Simulation summary

## BiSbTe3 (P2/m), Cr on Sb's site, an ordered alloy
r2SCAN+rVV10 results
unpaired electrons (charge 0): 3
unpaired electrons (charge -1): 4
local moment on the Cr atom (charge 0, in its PAW sphere): 3.02 μB
local moment on the Cr atom (charge -1, in its PAW sphere): 3.42 μB

## Ge(100)-(2×1), with one SH and one H on each dimer, and every SH on the same side of the row, surface S atom (bonded to Ge, and to Si of the adsorbate; 0.1 Å above the adsorbate-free surface's top heavy atom) beside the adsorbed product of the step S-H* + SiH3(NiPr2) → S-SiH3* + HNiPr2, coverage 0.78 per nm²
PBEsol ΔSCF on r2SCAN+rVV10 geometries results
remark: its lab check passed, but had no case like this; the product may have lower forms
core-level S 2p3/2 binding energy (from the vacuum level of the adsorbate-free surface, calibrated to one measured line): 166.90 eV

## 0.25 ML O(hcp)/Ru(0001)-(2×2), C atom (bonded to H, 2 C and Mo; one of 2 alike) of intact adsorbed Mo(C6H6)2, adsorbed at an areal density of 0.99/nm²
r2SCAN ΔSCF on r2SCAN+rVV10 geometries results
remark: its lab check passed, but had no case like this; partly dissociated, with a bond stretched by over 18%; at best metastable, as a reacted form is lower; a bond of the surface opens
core-level C 1s binding energy (from the Fermi level, calibrated to one measured line): 283.89 eV

## HfSiO₄ (I4₁/amd), Ni-for-Hf substitution (Ni_{Hf}), charge -1, spin 3/2, about Cs symmetry, nucleus: O with 1 Si at 1.62 Å, 1 Ni at 1.99 Å and 1 Hf at 2.20 Å, 1.99 Å from the atom with the most spin
HSE06 results
net p spin on the atom (in its PAW sphere): 0.067 electrons

## the gas-phase dissociative ionization e⁻ + InMe(OSiMe3) → In(OSiMe3)⁺ + CH3 + 2 e⁻
CCSD(T)//ωB97X-D3(BJ) results
remark: not checked against measurements
thermochemical threshold energy at 0 K: 9.07 eV

## amorphous-phase Ga₂O₃, Ga atom (bonded to 4 O at 1.82 to 1.86 Å), pristine structure from quench run 5
r2SCAN with semicore states results
remark: such values missed their lab check; a learned potential made the glass
quadrupole coupling C_Q of ⁷¹Ga: 12.9 MHz

## c-BN, vacancy–H complex (V_{B}–Hᵢ), charge +1, spin 3/2, about C3v symmetry, nucleus: N with 4 B at 1.57 Å, 2.41 Å from the atom with the most spin, mean of 3 alike
PBEsol on HSE06 geometries results
remark: a state with opposed spins is lower; not HSE06's ground state; not a gapped ground state in this method
isotropic ¹⁴N hyperfine coupling a: 1.90 MHz
axial ¹⁴N hyperfine coupling b (A∥ = a + 2b): 1.09 MHz
quadrupole coupling eQVzz/h of ¹⁴N: 0.24 MHz
net spin on the atom (in its Voronoi cell): 0.057 electrons

## sphalerite-structure ZnO:(Li,In) with 25 at.% Li and 25 at.% In relative to all cations, fully relaxed Zn₂₄Li₁₂In₁₂O₄₈ supercell, one special quasi-random structure
LDA results
remark: the same calculation in HSE06 missed its lab check
calculated band gap (counting any defect levels): 0.33 eV